amino-functionalized (001) facet of monoclinic-phase HfO2, carrying 3.8 NH2 bridges and 3.8 OH bridges per nm², C atom (in C5HF6O2; bonded to O and 2 C; one of 2 alike) of reacted hexafluoroacetylacetone (enol) (split into C5HF6O2 (on Hf) and H (on O)), θ = 0.95 nm⁻² by HSE06 ΔSCF on r2SCAN+rVV10 geometries (remark: its lab check passed, but had no case like this; the surface is metastable, as it has a lower form; other products may be lower; less sure, as electrons probably drifted into a level that the hole pulls down) → C 1s core-level binding energy (CLBE, from the surface's pre-adsorption vacuum level, aligned to one measured peak) 292.24 eV